DFT results

* single Co atom on freestanding 1H-phase WSe2 monolayer with two Se vacancies on opposite faces at nearest sites, landing site, 79 atoms in the sheet supercell: HSE06+rVV10 on r2SCAN+rVV10 geometries HOMO level, with the atom-side vacuum level as zero -5.15 eV, absolute LUMO level on the vacuum scale, atom side -3.84 eV
* isolated system of one neutral nickel atom and one neutral osmium atom, different orbitals for different spins, lowest state found: scalar-relativistic Hartree-Fock (remark: unlike r2SCAN's) net number of unpaired electrons at 2 Å 6
* reaction between adsorbed Ru(acac)3 and one O adatom that leaves Ru(CH3C(O)CHC(CH2)O)(acac)2 and OH bound to Ru(0001), acac: acetylacetonate: harmonic transition-state theory on RPBE//rev-vdW-DF2 (remark: an adsorbed state has a lower form, perhaps behind a barrier; the barrier may be too low, as DFT didn't follow the whole path) base-10 logarithm of the per-site forward rate constant in s⁻¹ at 200 °C and unit coverages 1.8, base-10 logarithm of the per-site forward rate constant in s⁻¹ at 300 °C and unit coverages 3.6, base-10 logarithm of the per-site forward rate constant in s⁻¹ at 400 °C and unit coverages 5.0
* thin-film AlN(0001) capacitor (wurtzite phase, SrO-terminated SrVO3(001) electrodes, short-circuited), 8 cation planes thick, cubic perovskite SrVO3 strained to fit the film, single domain, planes counted from the interface that the polarization points away from: r2SCAN+rVV10 (remark: not checked against measurements; an electrode reconstructed; an interface reacted) out-of-plane polar cation–anion displacement in cation layer 1 0.83 Å, out-of-plane polar cation–anion displacement in cation layer 2 0.50 Å, out-of-plane polar cation–anion displacement in cation layer 3 0.50 Å, out-of-plane polar cation–anion displacement in cation layer 4 0.50 Å, out-of-plane polar cation–anion displacement in cation layer 5 0.50 Å, out-of-plane polar cation–anion displacement in cation layer 6 0.50 Å
* gaseous SiF4(thf), name: tetrafluoro(tetrahydrofuran)silicon: binary-encounter-Bethe (BEB) theory on Hartree-Fock orbitals with an ωB97M-V threshold (remark: not checked against measurements) total cross section for ionization by electron impact at 12 eV 0.0861 Å², total cross section for ionization by electron impact at 15 eV 0.579 Å², total cross section for ionization by electron impact at 20 eV 2.68 Å², total cross section for ionization by electron impact at 30 eV 7.87 Å², total cross section for ionization by electron impact at 50 eV 13.4 Å², total cross section for ionization by electron impact at 70 eV 15.4 Å²
* MeOH adsorbed on Si(100)-(2×1), with one OH and one H on each dimer, and every OH on the same side of the row, non-dissociative adsorption, θ = 0.85 nm⁻²: RPBE-D3//r2SCAN+rVV10 (remark: not checked against measurements) adsorption energy, negative when adsorption is favourable -0.65 eV
* polar Pca2₁ phase of HfO2 with 6.25 cat.% Lu and compensating vacancies on 1.56% of O sites, one Hf30Lu2O63 quasi-random supercell as a single-domain (001) film, equibiaxial strain of 0%, Voigt axes set with 1 on the long axis and 3 on the polarization vector counted from the fluorite structure: r²SCAN (remark: not checked against measurements) d33,f (clamped film, out-of-plane) -2.88 pm/V
* Sn-site In in free-standing SnO single layer: r2SCAN+rVV10 + spin-orbit coupling (remark: an unsure charge correction; such values missed their lab check) trap level E_t − E_v (−2/−1) 4.12 eV, trap depth E_c − E_t (−2/−1) -0.71 eV, ε(-1/-2) vs. vacuum -1.74 eV
* wurtzite AlN with 12.5% Zn and 12.5% Zr on the cation sublattice, stress-free, one Al36Zn6Zr6N48 SQS, homogeneous ferroelectric reversal along the path through the layered-hexagonal nonpolar reference: r2SCAN+rVV10 average relative displacement of anions and cations on polarization reversal 1.125 Å, anion effective charge Z_eff averaged over its displacement -2.98 e
* β-phase Si3N4 (0001) surface with areal densities of 6.0 NH2/nm² and 6.0 NH/nm², band of the antisymmetric Mo-F stretch of F bonded to Mo (mixed with the wag of NH2 bonded to Si; motion of the slab's own bonds; 5 modes per cell) at the reacting site before the step N-MoF5* + NH3 → N-MoF4(NH2)* + HF (earlier: MoF6 binds at N-H and loses F as HF; one surface proton had also moved), in-plane cell area of 1.5 nm²: PBEsol (remark: such values missed their lab check in r2SCAN+rVV10; less sure, as it couples to atoms that were held) intensity-weighted band centre (harmonic) 546 cm^-1
* isolated system of one neutral molybdenum atom and one neutral cesium atom, most stable electronic state found: scalar-relativistic r2SCAN energy difference ΔE between the second-lowest and lowest electronic configurations found at a separation of 1.2 Å 0.13 eV, energy difference ΔE between the second-lowest and lowest electronic configurations found at a separation of 1.3 Å 0.08 eV, energy difference ΔE between the second-lowest and lowest electronic configurations found at a separation of 1.4 Å 0.52 eV, energy difference ΔE between the second-lowest and lowest electronic configurations found at a separation of 1.5 Å 0.40 eV, energy difference ΔE between the second-lowest and lowest electronic configurations found at a separation of 1.6 Å 0.09 eV, energy difference ΔE between the second-lowest and lowest electronic configurations found at a separation of 1.8 Å 0.30 eV
* Cu (111), bare, reaction C6H13S* → C6H13* + S* at a full inhibitor layer of hexanethiol (bound by HexSH → C6H13S* + ½ H2; 6.1 per nm²), A = 1.48 nm² per cell: transition-state theory on optB88-vdW//r2SCAN+rVV10 (remark: r2SCAN+rVV10 missed its lab check on layers' densities and losses) Arrhenius E_a,fwd at 250 °C 1.37 eV, log10 of the first-order rate constant of the forward reaction in s⁻¹ at 250 °C -0.2, log10 of forward reaction events per site per second at 250 °C, disregarding the reverse reaction -0.2
* reaction AlCpCl* → Al(Cp)* + Cl* on Al-terminated θ-CuAl2(001): r2SCAN+rVV10//rev-vdW-DF2 (remark: this method puts whole depositions too far uphill) energy of reaction with all species adsorbed separately 0.19 eV
* breakdown of HCOOH* into HCO* and OH* on an Mo(110) surface carrying a preadsorbed Cl layer of 5.3 atoms per nm², in-plane cell area 1.12 nm²: optB88-vdW//rev-vdW-DF2 (remark: the same calculation in rev-vdW-DF2 missed its lab check on clean surfaces' barriers; the layer rearranges into a higher form than its reference, and a lower one may exist) barrier height from the adsorbed reactant to the transition state 0.27 eV, reverse E_a relative to isolated adsorbed products 1.66 eV, transition-state energy relative to that on the clean surface, both referenced to the gas phase 0.71 eV
* Lu-doped anatase TiO2 with 2 Lu substituting for Ti and 1 oxygen vacancy per 16 formula units, stress-free P1 cell, most stable atomic arrangement found, axes from the ideal anatase lattice (a ≤ b), evaluated for a single domain at 0 K with strain clamped: PBEsol (remark: the same calculation in r2SCAN+rVV10 missed its lab check; functionals disagree on whether it's polar; seems to include a switch that may be irreversible; the cell is polar, so this may be a frozen ferroelectric's response) relative permittivity ε_r in the a direction from the D–E chord between ±1 MV/cm 72.7, field-induced polarization along a at 1 MV/cm (stiffer sense) 4.65 μC/cm2, energy-storage density W at E = 1 MV/cm (E ∥ a, stiffer sense) 2.19 J/cm³, field-induced polarization along a at 1 MV/cm (softer sense) 8.05 μC/cm2, energy storage density (ESD) at 1 MV/cm in the softer of the ±a directions 2.30 J/cm³
* W (110), bare, reaction HfI4 → HfI3* + I* at a full inhibitor layer of acetylacetone (enol) (bound by Hacac → C5H7O2* + ½ H2; 2.7 per nm²), less one molecule per cell,, A = 1.48 nm², P = 10 Pa: transition-state theory on r2SCAN+rVV10 (remark: not checked against measurements; with estimated vibrations) Arrhenius activation energy for reaction from the adsorbed state (250 °C) 0.75 eV, log10 of the forward prefactor in s⁻¹ at 250 °C, with the adsorbed state as the initial state 13.1, common logarithm of the forward reaction rate coefficient (per second, from the adsorbed state) at 250 °C 5.9, common logarithm of the rate coefficient for the reverse process (per second) at 250 °C 11.1, log10 of forward reaction events per site per second at 250 °C, disregarding the reverse reaction 3.9